At the r2SCAN ΔSCF on r2SCAN+rVV10 geometries level, a C atom (in C2H6GaO; bonded to 2 H, C and Ga) of the adsorbed product of the step O-GaEt2* + H2O → O-GaEt(OH)* + C2H6 (earlier: GaEt3 binds at O-H and loses Et as C2H6) on (0001) face of wurtzite-structure ZnO after hydroxylation, carrying 5.6 OH bridges per nm² (surface concentration Γ = 0.92 nm⁻²) (remark: not checked against measurements; the slab has an unscreened polarization field; the product may have lower forms) shows a core-level C 1s binding-energy shift (relative to C bonded to 2 H, C and Ga in gaseous GaEt3) of -1.92 eV, an initial-state part of the C 1s shift (relative to C bonded to 2 H, C and Ga in gaseous GaEt3) of -1.01 eV and a final-state (screening) part of the C 1s shift (relative to C bonded to 2 H, C and Ga in gaseous GaEt3) of -0.91 eV. According to RPBE ΔSCF on r2SCAN+rVV10 geometries, a C atom (bonded to 3 H and C) of intact adsorbed acetic acid on clean Ir(111) (surface concentration Γ = 0.98 nm⁻²) (remark: not checked against measurements; the hole is probably overscreened in this small cell; a charge-transfer final state, so the main line may lie higher) has a core-level C 1s binding-energy shift (relative to C bonded to 3 H and C in gaseous AcOH, after adding the adsorbate-free surface's work function) of -0.38 eV. At the HSE06 ΔSCF on r2SCAN geometries level, the F-C pair (F<sub>S</sub>–C<sub>S</sub>) in 2H-molybdenum(IV) sulfide [P6<sub>3</sub>/mmc, No. 194] (2H polytype, at the measured lattice, charge -1, atom: C with 3 Mo at 1.94 to 1.99 Å and 1 F at 2.51 Å, part of the defect) (remark: such values missed their lab check) shows a core-level C 1s binding-energy shift (relative to C on S's site at charge -2) of 0.84 eV. At the r2SCAN ΔSCF on r2SCAN+rVV10 geometries level, a C atom (in CH3; bonded to 3 H, and to Al and 2 Ru of the surface; one of 2 alike) of reacted InMe3 (split into CH3In (on Al and Ru) and 2 × CH3 (on Al and Ru)) on bare RuAl (110) substrate (surface concentration Γ = 1.00 nm⁻²) (remark: not checked against measurements; other products may be lower) shows a core-level C 1s binding-energy shift (relative to C bonded to 3 H and In in gaseous InMe3, after adding the adsorbate-free surface's work function) of -0.39 eV, an initial-state part of the C 1s shift (relative to C bonded to 3 H and In in gaseous InMe3, after adding the adsorbate-free surface's work function) of 2.43 eV and a final-state (screening) part of the C 1s shift (relative to C bonded to 3 H and In in gaseous InMe3, after adding the adsorbate-free surface's work function) of -2.82 eV.